La4IrGa12 (Im-3m); r²SCAN; mean Bader effective charge QB of La 1.30 e; mean Bader effective charge QB of Ir -1.23 e; mean Bader effective charge QB of Ga -0.33 e
NbMn4Al (F-43m); r²SCAN; mean Bader effective charge QB of Nb 0.75 e; mean Bader effective charge QB of Mn -0.40 e; mean Bader effective charge QB of Al 0.83 e
Mg14MnBi (P-6m2); r²SCAN; mean Bader effective charge QB of Mn -3.66 e; mean Bader effective charge QB of Bi -2.55 e
MnTa3S8 (P63mc); r²SCAN; mean Bader effective charge QB of Mn 1.32 e; mean Bader effective charge QB of Ta 2.12 e; mean Bader effective charge QB of S -0.96 e